Calculated properties

formula	symmetry	system	method	remark	computed widest gap in the density of states around EF [eV]
Ag3PSe4	Pmn2_1, no. 31	Pd at the P position (PdP), 1/4 substitution	HSE	doubtful	0.439